Computed values

According to r2SCAN+rVV10, the band of the bend of OH bonded to Si (mixed with the Si-O stretch of OH bonded to Si; motion of the slab's own bonds; one mode per cell) at the reacting site before the step O-H* + Hf(MeCp)2Me(OMe) → O-Hf(MeCp)2Me* + MeOH on α-cristobalite SiO2(101) surface with 4.9 single silanol groups per nm² (1.6 nm² surface cell) (remark: not checked against measurements) has an IR intensity per cell with the field normal to the surface of 5.8 km/mol. At the PBEsol level, the band of the scissor of GeH2 bonded to two Ge (mixed with the scissor of GeH2 bonded to Ge; one mode per cell) at the reacting site after the step Ge2H6(g) → Ge2H5* + H* (at the two atoms of one dimer (bare Ge and bare Ge)) on bare Si(001)-2×1 (2.4 nm² surface cell) (remark: not checked against measurements; the product may have lower forms) shows an IR intensity per cell with the field normal to the surface of 39 km/mol. According to PBEsol, the band of the rock of CH3 bonded to C (mixed with the rock of CH3 bonded to N; the higher in wavenumber of 2 such; 2 modes per cell) at the reacting site before the step N-Hf(NH2)(NEtMe)2* + NH3 → N-Hf(NH2)2(NEtMe)* + HNEtMe (earlier: Hf(NEtMe)4 binds at N-H and loses NEtMe as HNEtMe, then NH3 replaces the grafted group's NEtMe with NH2, releasing HNEtMe) on β-Si3N4(0001) with 6.0 NH2 and 6.0 NH per nm² (1.5 nm² cell) (remark: not checked against measurements) has an IR intensity per cell with the field normal to the surface of 3.7 km/mol. At the rev-vdW-DF2 level, the band of the bend of OH bonded to In and Zn (the lower in wavenumber of 2 such; one mode per cell) at the reacting site after the step O-H* + O-AlMe2* → (O)2AlMe* + CH4 (earlier: AlMe3 monomer binds at O-H and loses Me as CH4) on OH-terminated amorphous InGaZnO4 (6.9 OH nm⁻²) (1.2 nm² surface cell) (remark: not checked against measurements; one small patch, and a learned potential made the glass; the product may have lower forms; less sure, as it couples to atoms that were held) shows an IR intensity per cell with the field normal to the surface of 16 km/mol.